DFT results

According to the study of a defect (r2SCAN, against HSE06's band edges), antisite aluminum on the silicon sublattice (Al_Si) in trigonal AlC3NSi3 [P3m1, no. 156] has a formation energy of the defect with the Fermi level at mid-gap, under growth conditions that favour it of 0.10 eV.

At the r2SCAN+U level, YCuO3 [C2] shows a density ρ of 5.36 g cm⁻³, an E_hull (compound itself excluded from the hull) of 113 meV per atom and a density of states at the Fermi level of 0.06 per eV per atom.

According to GLLB-SC, trigonal Cs4MgO8Rb2TeV2 [P-3m1, no. 164] has a calculated ΔE_g (smallest vertical gap minus band gap, GLLB-SC) of 0.03 eV.

According to DFT (r2SCAN), triclinic Al10Gd12Mg3O48Si6 [P1, no. 1] (remark: the magnetic order is undecided) has a highest magnetic moment on any atom of 6.88 μB, a net magnetization of 0.00 T and a ferromagnetic stabilization energy relative to the lowest competing magnetic order of -1 meV per magnetic atom.

According to DFT (r2SCAN), trigonal Al9N10Sc(11-20) surface [P3m1, no. 156] has a surface energy of 2.34 J m-2.

At the hybrid DFT (HSE06) level, monoclinic BaCaCoN2 [C2/m, no. 12] shows a calculated E_gap of 1.61 eV.

At the r2SCAN with spin-orbit coupling level, orthorhombic Al7In3Sb10 [C222, no. 21] shows a r²SCAN-calculated overall uniaxial share of spin polarisation at the valence band edge of 72 %, a conduction-band-edge spin splitting calculated with r²SCAN of 8 meV, a CBM k-linear spin-splitting strength (r2SCAN+SOC) of 0.30 eV Å, a Rashba contribution to the spin texture at the conduction band edge (r2SCAN) of 100 %, a proportion of conduction band edge spin polarization along one axis, r2SCAN meta-GGA of 55 % and an overall single-axis fraction of the CBM spin texture (r2SCAN) of 51 %.

According to DFT (r2SCAN), LiAgZnSiO4 [Pc] has a net spin moment of 0.00 μB/atom.

According to r2SCAN+U+rVV10, NiMoO4 [Cmcm] has a bulk elastic modulus of 79 GPa.

According to DFT (r2SCAN), the (112) surface of Pd3Se [Cmcm] (remark: on (112), next to Pd) has a DFT-r2SCAN reaction barrier for CH4 dissociation starting from the free molecule and clean surface of 0.73 eV, a r2SCAN E_act for CH4_ads dissociation of 0.94 eV, a DFT-r2SCAN transition-state energy for bond cleavage in CH4 of 0.73 eV and an E_ads(dissociated CH4, adjacent fragments, r2SCAN) of 0.49 eV.

At the DFT (r2SCAN) level, monoclinic AlAu [C2/m, no. 12] shows a density ρ of 10.48 g cm⁻³, an E_hull (compound itself excluded from the hull) of 56 meV per atom, a cohesion energy of 3.86 eV per atom and a density of states at the Fermi level of 0.25 per eV per atom. Experimentally, AlAu (distorted MnP (B31) type, P21/m) has a density of 11 g/cm³ (X-ray density, Guinier X-ray diffraction).

At the DFT (r2SCAN) level, tetragonal Cr2O6Sn(210) surface [P4_2/mnm, no. 136] shows a surface energy of 1.18 J m-2.